{"compound": "TiTaAlN", "space_group": "P-6m2", "system": "neutral Ti-on-Ta antisite, 32-atom cell, from the pure elements", "method": "r2SCAN", "formation energy [eV]": -1.24}
{"compound": "chalcopyrite-ordered In0.5Ga0.5As", "method": "HSEsol", "calculated band gap [eV]": 0.66, "lab value": "In0.5Ga0.5As (alloy, F-43m): band gap 0.72 eV (polycrystal, 300 K, direct, n = 5e16 to 2.5e18 cm-3, photoconductivity)"}
{"compound": "cubic Rh3Sn7", "space_group": "No. 229", "system": "Va_Rh (q = 0), 40-atom cell", "method": "HSE06", "density of states within about 0.4 eV of the Fermi level [states/eV per atom]": 0.344}
{"compound": "Ti5VAu2", "space_group": "P-4m2", "system": "neutral Au-on-V antisite, 32-atom cell", "method": "r2SCAN", "density of states within about 0.4 eV of the Fermi level [states/eV per atom]": 0.937}
{"compound": "stannite-type Ag2ZnSnS4", "system": "Mg_Sn, 1 in 4", "method": "r2SCAN+rVV10", "remark": "doubtful: the moment doesn't fit the electron count, so bands are partly filled on this k-mesh", "calculated widest gap near the Fermi level [eV]": 0.625, "calculated gap between filled and empty levels [eV]": 0.000}
{"compound": "tetragonal Rb2HfClBr5", "space_group": "No. 107", "system": "Va_Rb (q = 0), 36-atom cell, from the pure elements", "method": "MACE-MPA-0 (machine-learned potential)", "remark": "doubtful: the cell's symmetry or starting geometry may have kept it from a lower structure", "formation energy [eV]": 3.09}
{"compound": "Sn2Si9C", "space_group": "P3m1", "system": "Ga substituting for Si (site 6 of 9), 1 in 27", "method": "LDA", "remark": "doubtful: it includes the strain energy of another functional's geometry", "substitution energy [eV]": 0.12}
{"compound": "orthorhombic HfTi5NbN7", "space_group": "No. 44", "system": "Mo_Ti (site 5 of 5), 20% Mo", "method": "mBEEF", "density of states within about 0.4 eV of the Fermi level [states/eV per atom]": 0.392}
{"compound": "monoclinic RbHgF2Br", "space_group": "No. 11", "system": "(010)-oriented surface, 7.3 Å film", "method": "HSE06", "electron affinity [eV]": 3.28}
{"compound": "NbNiSi", "space_group": "Pnma", "method": "HSE06", "density of states within about 0.4 eV of the Fermi level [states/eV per atom]": 0.402}
{"compound": "monoclinic Ba4Sr2Ca3", "space_group": "No. 12", "system": "(010)-oriented surface, 7.0 Å film", "method": "HSE06", "work function [eV]": 2.51}
{"compound": "cubic La2ZnGe", "space_group": "No. 225", "method": "r2SCAN", "density of states within about 0.4 eV of the Fermi level [states/eV per atom]": 0.668}
{"compound": "cubic Rb2NaCrCl6", "space_group": "No. 225", "system": "Zn_Cr, 1 in 4", "method": "BEEF-vdW", "remark": "doubtful: it includes the strain energy of another functional's geometry", "substitution energy [eV]": 1.86}
{"compound": "tetragonal YScIn2N4", "space_group": "No. 99", "method": "HSE06", "calculated smallest direct gap [eV]": 1.709, "hole mass (harmonic mean over directions) [m_e]": 0.668}
{"compound": "tetragonal CeTiGe", "space_group": "No. 129", "method": "LDA", "remark": "doubtful: it includes the strain energy of another functional's geometry", "formation energy [eV/atom]": -0.55}
{"compound": "CsRbBi2O5", "space_group": "P1", "method": "evGW0@r2SCAN", "calculated band gap [eV]": 3.01}